[r2SCAN+D4] GeSe (Pmn2_1): interlayer slip barrier per unit area = 1.12 meV/Å^2
[r2SCAN+rVV10] LaSiI (P-3m1): interlayer slip barrier per unit area = 1.28 meV/Å^2, energy barrier for interlayer sliding at the more resistant gap if two exist = 1.28 meV/Å^2
[r2SCAN+rVV10] ZrTaTe4 (C2/m): interlayer slip barrier per unit area = 3.27 meV/Å^2, energy barrier for interlayer sliding at the more resistant gap if two exist = 3.27 meV/Å^2
[r2SCAN+D4] CdI2-type TiTe2: interlayer slip barrier per unit area = 2.74 meV/Å^2, energy barrier for interlayer sliding at the more resistant gap if two exist = 2.74 meV/Å^2